LDA gives HgGaAlS3Se (P1) a calculated width of the largest electronic gap close to E_F of 1.445 eV and a calculated E_gap (HOMO-LUMO) of 1.445 eV.
HSE06 gives neutral Se on the S site (Se_S) in AlPSSe₃ (No. 1) (36-atom host supercell) a calculated width of the largest electronic gap close to E_F of 2.507 eV and a calculated E_gap (HOMO-LUMO) of 2.507 eV.